Calculated properties

V_S in free-standing monolayer 1T-SnS2
functional: HSE06
remark: such values missed their lab check
transition level above valence band (+2/+1): 1.06 eV
transition level below conduction band (+2/+1): 1.46 eV
transition level relative to the vacuum level (+2/+1): -6.38 eV
transition level above valence band (+1/0): 1.33 eV
transition level below conduction band (+1/0): 1.19 eV
transition level relative to the vacuum level (+1/0): -6.11 eV

wurtzite GaN [P63mc], As on N's site, net spin 1 μB at charge +1 and 0 μB at charge 0
functional: HISS
remark: this method missed its lab check
transition level above valence band (+1/0): 0.62 eV
transition level below conduction band (+1/0): 3.44 eV
experiment: GaN (P63mc): defect level above the valence band = 0.6 eV (for As, donor-like state, approximate value)

Ti_W + H adatom pair in a suspended 2H-WS2 monolayer
functional: r2SCAN+rVV10+SOC
remark: depends on the cell's size; the same atoms are lower as another defect; such values missed their lab check
transition level above valence band (+1/0): -0.29 eV
transition level below conduction band (+1/0): 2.00 eV
transition level relative to the vacuum level (+1/0): -6.01 eV

CdI2-type hafnium disulfide, B_i
functional: DD-RSH-CAM + a hydrogenic model with r2SCAN's band mass
remark: a lower state may be missing; the guest may have taken a host atom's site; not converged with the cell's size; this method missed its lab check
transition level above valence band (+3/+2): 1.84 eV
transition level below conduction band (+3/+2): 0.21 eV

β-silicon nitride [P63/m], C_i, spin-polarized, total moment 0 μB at charge state +4 and 1 μB at charge state +3
functional: HSE06
remark: an unsure charge correction
transition level above valence band (+4/+3): 0.10 eV
transition level below conduction band (+4/+3): 5.66 eV

Si2ON2 [Cmc21], Er on Si's site
functional: DD-RSH-CAM
remark: the host's gap may be too wide; this method missed its lab check; 4f levels left out
transition level above valence band (0/-1): 2.10 eV
transition level below conduction band (0/-1): 6.01 eV

m-hafnium oxide, Mg_Hf, spin-polarized, total moment 0 μB at charge state 0 and 1 μB at charge state -1
functional: HSE06
remark: one charge is never the lowest (negative U)
transition level above valence band (0/-1): 1.63 eV
transition level below conduction band (0/-1): 4.09 eV

an adatom of Pt on free-standing monolayer phosphorene
functional: dielectric-dependent range-separated hybrid r2SCAN
remark: such values missed their lab check
transition level above valence band (0/-1): 2.20 eV
transition level below conduction band (0/-1): -0.05 eV
transition level relative to the vacuum level (0/-1): -3.55 eV

rutile MgF2 [P42/mnm], S on F's site
functional: G0W0 from r2SCAN + r2SCAN relaxation energies
remark: an unsure finite-size correction; the host's gap may be too narrow; not converged with the cell's size; not checked against measurements
transition level above valence band (+3/+2): 4.17 eV

hexagonal molybdenum ditelluride, As_Mo
functional: G0W0 from r2SCAN + r2SCAN+rVV10 relaxation energies
remark: a charge may not be stable; not converged with the cell's size; not checked against measurements
transition level above valence band (-1/-2): 1.05 eV

monoclinic zirconia [P21/c], Se_O, Wyckoff position 4e, coordinated by 3 Zr and 1 O at an average distance of 2.21 Å
functional: G0W0 from r2SCAN + r2SCAN relaxation energies
remark: the host's gap may be too narrow; the carriers probably lie mostly on the host's atoms; not converged with the cell's size; not checked against measurements
transition level above valence band (+2/0): 2.33 eV

zinc-blende SiGe [F-43m], interstitial W, an ordered alloy, in its lowest form at each charge
functional: r2SCAN
remark: not checked against measurements
transition level above valence band (+1/0): 0.10 eV
pressure coefficient of the transition level's height above the valence band (+1/0): -15 meV/GPa
pressure coefficient of the transition level's depth below the conduction band (+1/0): -3 meV/GPa

freestanding monolayer 2H-WSe2 with N2 at the Se site
functional: r2SCAN+rVV10
remark: the same atoms are lower as another defect; such values missed their lab check
transition level above valence band (+1/0): 0.06 eV
transition level below conduction band (+1/0): 1.64 eV
transition level relative to the vacuum level (+1/0): -5.29 eV
transition level above valence band (0/-1): 1.84 eV
transition level below conduction band (0/-1): -0.14 eV
transition level relative to the vacuum level (0/-1): -3.50 eV

single C adatom on a freestanding 1T-PtSe2 monolayer
functional: r2SCAN+rVV10+SOC
remark: the same atoms are lower as another defect; an unsure charge correction; such values missed their lab check
transition level above valence band (+2/+1): -0.74 eV
transition level below conduction band (+2/+1): 2.14 eV
transition level relative to the vacuum level (+2/+1): -6.49 eV

molybdenite (molybdenum disulfide) [P63/mmc], As_i
functional: G0W0 from r2SCAN + r2SCAN+rVV10 relaxation energies
remark: a lower state may be missing; a charge may not be stable; not converged with the cell's size; not checked against measurements
transition level above valence band (+3/+2): -0.14 eV

CaF2 [Fm-3m], interstitial B
functional: G0W0 from r2SCAN + r2SCAN relaxation energies
remark: a lower state may be missing; the host's gap may be too narrow; not converged with the cell's size; not checked against measurements
transition level above valence band (+1/0): 8.00 eV

cubic diamond (carbon), As_C–V_C pair, most favourable atomic arrangement for each defect charge
functional: HSE06
transition level above valence band (0/-1): 1.34 eV
pressure coefficient of the transition level's height above the valence band (0/-1): 0 meV/GPa
pressure coefficient of the transition level's depth below the conduction band (0/-1): 6 meV/GPa

diamond cubic Si [Fd-3m], Se on Si's site, in its lowest form at each charge
functional: r2SCAN
transition level above valence band (+1/0): 0.57 eV
pressure coefficient of the transition level's height above the valence band (+1/0): -9 meV/GPa
pressure coefficient of the transition level's depth below the conduction band (+1/0): -9 meV/GPa
experiment: Si (Fd-3m): defect level below the conduction band = 300 meV (for Se, donor, thermal ionisation energy)

an adatom of O on free-standing monolayer 2H-WTe2
functional: r2SCAN+rVV10
remark: the same atoms are lower as another defect; such values missed their lab check
transition level above valence band (0/-1): 1.38 eV
transition level below conduction band (0/-1): -0.20 eV
transition level relative to the vacuum level (0/-1): -3.50 eV

4H-SiC [P63mc], Fe on Si's site, in its lowest form at each charge
functional: DD-r2SCAN
remark: the spin is unsure; not checked against measurements
transition level above valence band (+1/0): 0.68 eV
pressure coefficient of the transition level's height above the valence band (+1/0): 7 meV/GPa
pressure coefficient of the transition level's depth below the conduction band (+1/0): -4 meV/GPa

B-Ta2O5 [C2/c], interstitial Ru
functional: DD-RSH-CAM
remark: not converged with the cell's size; a lower state may be missing; less sure for a partly filled d or f shell; an unsure finite-size correction; the carriers may be the host's own; a charge may not be stable; this method missed its lab check
transition level above valence band (+6/+5): 0.52 eV
transition level below conduction band (+6/+5): 5.13 eV

zinc-blende ZnSe [F-43m], F on Se's site
functional: G0W0 from r2SCAN + r2SCAN relaxation energies
remark: the host's gap may be too narrow; not converged with the cell's size; not checked against measurements
transition level above valence band (+1/-1): 2.29 eV

ordered Hf0.5Zr0.5O2 [Pc], C_O, atomically ordered alloy, global-minimum geometry for each charge state q
functional: HSE06
remark: not checked against measurements
transition level above valence band (+2/-2): 3.05 eV
pressure coefficient of the transition level's height above the valence band (+2/-2): 4 meV/GPa
pressure coefficient of the transition level's depth below the conduction band (+2/-2): 7 meV/GPa

hafnium silicate [I41/amd], V_Si, total magnetic moment 4 μB for q = +2 and 3 μB for q = +1, metastable configuration at q = +1
functional: r2SCAN
remark: the same atoms are lower as another defect; this method missed its lab check
transition level above valence band (+2/+1): 0.16 eV
transition level below conduction band (+2/+1): 5.84 eV

bixbyite indium oxide, Cu_In, most favourable atomic arrangement for each defect charge
functional: HSE06
remark: its two charges lie on unlike sites or axes; not checked against measurements
transition level above valence band (0/-1): 1.65 eV
pressure coefficient of the transition level's height above the valence band (0/-1): 36 meV/GPa
pressure coefficient of the transition level's depth below the conduction band (0/-1): 1 meV/GPa

B4C [Cm], N on C's site, on the 2a site with 4 B neighbours at a mean 1.56 Å
functional: DD-RSH-CAM
remark: this method missed its lab check
transition level above valence band (+1/-1): 2.73 eV
transition level below conduction band (+1/-1): 1.29 eV

zinc-blende gallium phosphide, Si_Ga–H_i pair, most favourable atomic arrangement for each defect charge
functional: HSE06
remark: the pair may not be bound; not checked against measurements
transition level above valence band (+2/0): 0.61 eV
pressure coefficient of the transition level's height above the valence band (+2/0): -37 meV/GPa
pressure coefficient of the transition level's depth below the conduction band (+2/0): 17 meV/GPa

quartz (silica) [P3221], B_Si–V_O pair, total magnetic moment 0 μB for q = +1 and 1 μB for q = 0, metastable configuration at q = +1
functional: HISS
remark: this method missed its lab check
transition level above valence band (+1/0): 4.38 eV
transition level below conduction band (+1/0): 4.60 eV

an adatom of F on free-standing monolayer 1T-SnSe2
functional: r2SCAN+rVV10+SOC
remark: the same atoms are lower as another defect; such values missed their lab check
transition level above valence band (+2/+1): -0.36 eV
transition level below conduction band (+2/+1): 1.44 eV
transition level relative to the vacuum level (+2/+1): -6.65 eV
transition level above valence band (+1/0): 0.36 eV
transition level below conduction band (+1/0): 0.72 eV
transition level relative to the vacuum level (+1/0): -5.94 eV

wurtzite AlN [P63mc], Mg on Al's site next to a vacancy of Al, in its lowest form at each charge
functional: HSE06
remark: the spin is unsure; its two charges lie on unlike sites or axes; not checked against measurements
transition level above valence band (0/-1): 1.49 eV
pressure coefficient of the transition level's height above the valence band (0/-1): -11 meV/GPa
pressure coefficient of the transition level's depth below the conduction band (0/-1): 55 meV/GPa

ordered Ge0.25Si0.75 [P-4m2], Au_Ge, alloy with an ordered atomic arrangement
functional: r2SCAN with HSE06 band edges
remark: spin-orbit coupling matters here, and is left out; less sure for a partly filled d or f shell; this method missed its lab check
transition level above valence band (+1/0): 0.32 eV
transition level below conduction band (+1/0): 0.60 eV
transition level above valence band (0/-1): 0.62 eV
transition level below conduction band (0/-1): 0.31 eV

h-boron nitride [P63/mmc], Si_i
functional: HSE06
remark: a lower state may be missing; a charge may not be stable; the host's gap may be too narrow; this method missed its lab check
transition level above valence band (-2/-3): 5.44 eV
transition level below conduction band (-2/-3): 0.07 eV